DFT results

Calculations on KNaMg2As2 in P4mm with MACE-MPA-0 (machine-learned potential) yield a VRH shear modulus G of 16.52 GPa, a Hill-averaged Young's modulus of 41.84 GPa, a stiffness matrix element C11 of 71.05 GPa, a stiffness matrix element C12 of 11.64 GPa, a stiffness matrix element C13 of 15.85 GPa and a stiffness matrix element C33 of 44.40 GPa.

Calculations on CaNi3Al2 in P6/mmm with PET-OMat-S (machine-learned potential) yield a VRH shear modulus G of 62.99 GPa, a Hill-averaged Young's modulus of 157.7 GPa, a stiffness matrix element C11 of 171.1 GPa, a stiffness matrix element C12 of 53.54 GPa, a stiffness matrix element C13 of 72.39 GPa and a stiffness matrix element C33 of 227.7 GPa.

With PET-MAD-S 1.6 (machine-learned potential), we obtain for MoTa2W3 in P4/mmm a VRH shear modulus G of 78.52 GPa, a Hill-averaged Young's modulus of 207.8 GPa, a stiffness matrix element C11 of 298.5 GPa, a stiffness matrix element C12 of 147.8 GPa, a stiffness matrix element C13 of 145.1 GPa and a stiffness matrix element C33 of 288.0 GPa.

With GGA-PBEsol, we obtain for Ba2HFI2 in P-4m2 a VRH shear modulus G of 17.64 GPa, a Hill-averaged Young's modulus of 44.79 GPa, a stiffness matrix element C11 of 58.57 GPa, a stiffness matrix element C12 of 24.15 GPa and a stiffness matrix element C13 of 24.37 GPa.

With GGA-PBEsol, we obtain for Li₃Cl₂At in Imm2, No. 44 a VRH shear modulus G of 6.19 GPa, a Hill-averaged Young's modulus of 16.85 GPa, a Poisson's ratio (Hill) of 0.360, a longitudinal wave velocity of the polycrystalline aggregate of 2.872 km/s and a polycrystalline transverse sound velocity of 1.342 km/s.

With rigid-ion Morse (force field), we obtain for BaSr₂O₃ in Immm, No. 71 a VRH shear modulus G of 21.86 GPa, a Hill-averaged Young's modulus of 57.96 GPa, a Poisson's ratio (Hill) of 0.326, a longitudinal wave velocity of the polycrystalline aggregate of 4.048 km/s, a polycrystalline transverse sound velocity of 2.058 km/s and an elastic Debye temperature θD of 255.8 K.

With GGA-PBEsol, we obtain for Pb₃MgSnS₅ in R3m, No. 160 a VRH shear modulus G of 31.73 GPa, a Hill-averaged Young's modulus of 81.45 GPa, a stiffness matrix element C11 of 97.34 GPa, a stiffness matrix element C12 of 39.02 GPa, a stiffness matrix element C13 of 49.03 GPa and a stiffness matrix element C33 of 96.69 GPa.

Calculations on CaMgGe in F-43m, No. 216 with PBEsol+D3 yield a VRH shear modulus G of 31.63 GPa, a Hill-averaged Young's modulus of 77.17 GPa, a stiffness matrix element C11 of 100.6 GPa, a stiffness matrix element C12 of 18.58 GPa and a stiffness matrix element C44 of 26.57 GPa.

With MACE-MPA-0 (machine-learned potential), we obtain for V₂Nb₂MoWP₆ in R3, No. 146 a VRH shear modulus G of 135.9 GPa, a Hill-averaged Young's modulus of 339.4 GPa, a stiffness matrix element C11 of 364.4 GPa, a stiffness matrix element C12 of 136.3 GPa, a stiffness matrix element C13 of 152.2 GPa and a stiffness matrix element C33 of 418.1 GPa.

With r²SCAN, we obtain for TiSi₂O₆ in C2, No. 5 a VRH shear modulus G of 24.60 GPa, a Hill-averaged Young's modulus of 54.00 GPa, a highest zone-center phonon frequency of the computed cell of 1114 cm⁻¹, a ΔE_mix vs. P3221 SiO₂ and P3221 TiO₂ of 7.821 meV atom⁻¹, a longitudinal wave velocity of the polycrystalline aggregate of 4.628 km/s and a polycrystalline transverse sound velocity of 3.091 km/s.

Calculations on Fe2CoNiPd4P4 in I-42m with PET-OMat-S (machine-learned potential) yield a VRH shear modulus G of 56.73 GPa, a Hill-averaged Young's modulus of 154.0 GPa, a highest zone-center phonon frequency of the computed cell of 449.4 cm⁻¹, a ΔE_mix vs. P-4m2 FeCoPd₂P₂ and P-4m2 FeNiPd₂P₂ of -6.209 meV atom⁻¹, a Poisson's ratio (Hill) of 0.357 and a longitudinal wave velocity of the polycrystalline aggregate of 5.502 km/s.

With PET-OMAD-S+D3(BJ) (machine-learned potential), we obtain for SrBe₂P₂ in P-3m1, No. 164 a VRH shear modulus G of 58.51 GPa, a Hill-averaged Young's modulus of 142.8 GPa, a stiffness matrix element C11 of 171.9 GPa, a stiffness matrix element C12 of 31.36 GPa, a stiffness matrix element C13 of 44.11 GPa and a stiffness matrix element C33 of 183.4 GPa.

With EAM (force field), we obtain for NiCo₃ in Pmmm, No. 47 a VRH shear modulus G of 67.13 GPa, a Hill-averaged Young's modulus of 178.9 GPa, a Poisson's ratio (Hill) of 0.332, a longitudinal wave velocity of the polycrystalline aggregate of 5.510 km/s, a polycrystalline transverse sound velocity of 2.760 km/s and an elastic Debye temperature θD of 413.3 K.

Calculations on CdMn₂TiO₆ in R3, No. 146 with MACE-MPA-0 (machine-learned potential) yield a VRH shear modulus G of 52.51 GPa, a Hill-averaged Young's modulus of 141.5 GPa, a stiffness matrix element C11 of 259.2 GPa, a stiffness matrix element C12 of 126.7 GPa, a stiffness matrix element C13 of 98.86 GPa and a stiffness matrix element C33 of 227.0 GPa.

Calculations on La2Y2BiSb in Imma with PET-MAD-S 1.6 (machine-learned potential) yield a VRH shear modulus G of 26.33 GPa, a Hill-averaged Young's modulus of 67.89 GPa, a highest zone-center phonon frequency of the computed cell of 174.5 cm⁻¹, a ΔE_mix vs. P4/nmm LaYBi and P4/nmm LaYSb of 2.100 meV atom⁻¹, a Poisson's ratio (Hill) of 0.289 and a longitudinal wave velocity of the polycrystalline aggregate of 3.596 km/s.

Calculations on InGaAl2AsPSb2 in P1 with MACE-MPA-0 (machine-learned potential) yield a VRH shear modulus G of 26.94 GPa, a Hill-averaged Young's modulus of 69.87 GPa, a highest zone-center phonon frequency of the computed cell of 356.2 cm⁻¹, a ΔE_mix vs. P2 InGaAl₂P₂Sb₂ and P2 InGaAl₂As₂Sb₂ of -1.677 meV atom⁻¹, a Poisson's ratio (Hill) of 0.296 and a Vickers hardness predicted by an empirical model of 4.069 GPa.

With PET-OMAD-S (machine-learned potential), we obtain for ZrSnPt₆ in Fm-3m, No. 225 a VRH shear modulus G of 83.13 GPa, a Hill-averaged Young's modulus of 221.0 GPa, a highest zone-center phonon frequency of the computed cell of 179.4 cm⁻¹, a ΔE_mix vs. Pm-3m ZrPt₃ and Pm-3m SnPt₃ of 20.93 meV atom⁻¹, a Poisson's ratio (Hill) of 0.329 and a longitudinal wave velocity of the polycrystalline aggregate of 4.266 km/s.

With MACE-MPA-0 (machine-learned potential), we obtain for Ni₃PdCd₈ in Pm-3m, No. 221 a VRH shear modulus G of 16.27 GPa, a Hill-averaged Young's modulus of 44.95 GPa, a stiffness matrix element C11 of 86.90 GPa, a stiffness matrix element C12 of 51.62 GPa, a stiffness matrix element C44 of 15.41 GPa and a Poisson's ratio (Hill) of 0.382.

With SevenNet-l3i5 (machine-learned potential), we obtain for Li₂SrO₂ in P-3m1, No. 164 a VRH shear modulus G of 47.58 GPa, a Hill-averaged Young's modulus of 116.8 GPa, a stiffness matrix element C11 of 118.8 GPa, a stiffness matrix element C12 of 34.20 GPa, a stiffness matrix element C13 of 43.56 GPa and a stiffness matrix element C33 of 176.8 GPa.

With EAM (force field), we obtain for PtAl₇ in P-1, No. 2 a VRH shear modulus G of 42.75 GPa, a Hill-averaged Young's modulus of 112.4 GPa, a Poisson's ratio (Hill) of 0.315, a longitudinal wave velocity of the polycrystalline aggregate of 5.586 km/s, a polycrystalline transverse sound velocity of 2.902 km/s and an elastic Debye temperature θD of 386.2 K.

With PET-OMat-S (machine-learned potential), we obtain for Cu2HgGeS2Te2 in Fmm2 a VRH shear modulus G of 19.35 GPa, a Hill-averaged Young's modulus of 51.63 GPa, a Poisson's ratio (Hill) of 0.334, a longitudinal wave velocity of the polycrystalline aggregate of 3.593 km/s, a polycrystalline transverse sound velocity of 1.795 km/s and an elastic Debye temperature θD of 205.4 K.

With MACE-MPA-0 (machine-learned potential), we obtain for Cs₄BeSb₂ in R-3m, No. 166 a VRH shear modulus G of 3.73 GPa, a Hill-averaged Young's modulus of 10.17 GPa, a stiffness matrix element C11 of 16.57 GPa, a stiffness matrix element C12 of 10.13 GPa, a stiffness matrix element C13 of 7.48 GPa and a stiffness matrix element C33 of 29.68 GPa.

With GGA-PBEsol, we obtain for CsClF₆ in R-3, No. 148 a VRH shear modulus G of 4.98 GPa, a Hill-averaged Young's modulus of 12.85 GPa, a stiffness matrix element C11 of 17.53 GPa, a stiffness matrix element C12 of 5.17 GPa and a stiffness matrix element C13 of 4.76 GPa.

With GGA-PBEsol, we obtain for NaTlSe₂ in P-6m2, No. 187 a VRH shear modulus G of 9.86 GPa, a Hill-averaged Young's modulus of 26.44 GPa, a stiffness matrix element C11 of 33.03 GPa, a stiffness matrix element C12 of 20.81 GPa, a stiffness matrix element C13 of 22.96 GPa and a stiffness matrix element C33 of 59.83 GPa.

With SevenNet-l3i5 (machine-learned potential), we obtain for Ba₃Hf₂ZrO₉ in Cmmm, No. 65 a VRH shear modulus G of 94.76 GPa, a Hill-averaged Young's modulus of 236.1 GPa, a Poisson's ratio (Hill) of 0.245, a longitudinal wave velocity of the polycrystalline aggregate of 6.165 km/s, a polycrystalline transverse sound velocity of 3.580 km/s and an elastic Debye temperature θD of 479.2 K.

Calculations on Zr₂TaC₂ in C2/c, No. 15 with MACE-MPA-0 (machine-learned potential) yield a VRH shear modulus G of 110.9 GPa, a Hill-averaged Young's modulus of 277.6 GPa, a Poisson's ratio (Hill) of 0.252, a longitudinal wave velocity of the polycrystalline aggregate of 6.170 km/s, a polycrystalline transverse sound velocity of 3.554 km/s and an elastic Debye temperature θD of 480.1 K.

Calculations on TaVC in P31m with SevenNet-0 (machine-learned potential) yield a VRH shear modulus G of 61.87 GPa, a Hill-averaged Young's modulus of 170.4 GPa, a stiffness matrix element C11 of 313.8 GPa, a stiffness matrix element C12 of 196.8 GPa, a stiffness matrix element C13 of 192.3 GPa and a stiffness matrix element C33 of 292.3 GPa.

Calculations on CuAuCdSnTe4 in I-4 with PET-OMAD-S (machine-learned potential) yield a VRH shear modulus G of 14.40 GPa, a Hill-averaged Young's modulus of 39.27 GPa, a stiffness matrix element C11 of 58.92 GPa, a stiffness matrix element C12 of 43.65 GPa, a stiffness matrix element C13 of 41.91 GPa and a stiffness matrix element C33 of 60.53 GPa.

With PET-OMat-S (machine-learned potential), we obtain for Sm2Rh6BC in Fm-3m a VRH shear modulus G of 80.15 GPa, a Hill-averaged Young's modulus of 210.3 GPa, a highest zone-center phonon frequency of the computed cell of 580.9 cm⁻¹, a ΔE_mix vs. Pm-3m SmRh₃C and Pm-3m SmRh₃B of -13.04 meV atom⁻¹, a Poisson's ratio (Hill) of 0.312 and a longitudinal wave velocity of the polycrystalline aggregate of 5.307 km/s.

Calculations on KNbS₂ in P-6m2, No. 187 with MACE-MPA-0+D3(BJ) (machine-learned potential) yield a VRH shear modulus G of 52.00 GPa, a Hill-averaged Young's modulus of 131.1 GPa, a stiffness matrix element C11 of 173.4 GPa, a stiffness matrix element C12 of 71.93 GPa, a stiffness matrix element C13 of 41.38 GPa and a stiffness matrix element C33 of 168.9 GPa.

Calculations on Ti₄Pt₄Ge₃Si in Pmm2, No. 25 with PET-OMat-S (machine-learned potential) yield a VRH shear modulus G of 60.42 GPa, a Hill-averaged Young's modulus of 160.5 GPa, a Poisson's ratio (Hill) of 0.329, a longitudinal wave velocity of the polycrystalline aggregate of 4.984 km/s, a polycrystalline transverse sound velocity of 2.518 km/s and an elastic Debye temperature θD of 322.6 K.

Calculations on MgRhAl in P-62m with PET-MAD-S 1.6 (machine-learned potential) yield a VRH shear modulus G of 42.47 GPa, a Hill-averaged Young's modulus of 112.4 GPa, a stiffness matrix element C11 of 152.1 GPa, a stiffness matrix element C12 of 82.82 GPa, a stiffness matrix element C13 of 84.32 GPa and a stiffness matrix element C33 of 145.2 GPa.